Calculated properties

Sc8Te9Se3 (Pm) by r²SCAN → calculated Eg 0.3 eV
Cs₃F₂Cl (P3̄m1), (101̄0) surface plane, d_slab = 11.4 Å by HSE → calculated Eg 5.4 eV
WPt2Ni (I4/mmm), (100) surface, 7.6 Å film by GGA-PBEsol → γ_surf 2.8 J/m^2
cotunnite-type MnF₂ (Pnma), (001) surface plane, d_slab = 10.3 Å by LDA (remark: not the ground state) → max. atomic spin moment ms 4.454 μB
MgPt2Si2 (C2/m), (010) surface, 10.3 Å film by GGA-PBEsol → work function Φ 4.5 eV
RaAg₂SiSe₄ (I222) by HSE → calculated minimum vertical band gap 1.769 eV
Sc₃Pd₂Al₃Si (P6̄2m), (101̄0) surface plane, d_slab = 6.1 Å by BLYP → work function Φ 3.2 eV
CuAlSe₂ (P4₂/m), (101) surface plane, d_slab = 12.5 Å by r²SCAN → average nearest-neighbor distance ⟨dNN⟩ 2.287 Å, z_max − z_min of the slab's atomic positions 11.50 Å, minimum nearest-neighbour distance 2.238 Å